1. SiCl₃OCH(CH₂N(CH₃)₂)(CH₃) adsorbed on NiSi(010) with mixed Ni/Si termination (lattice axes ordered b < a < c): rev-vdW-DF2 (remark: the surface itself rearranges) d_min(N–Si), adsorbate N to surface Si 2.11 Å, C–C bond length in the adsorbate 1.52 Å, maximum C–N bond distance in the adsorbate 1.50 Å, intra-adsorbate C–O bond length 1.45 Å, intra-adsorbate O–Si bond length 1.62 Å, maximum Si–Cl bond distance in the adsorbate 2.05 Å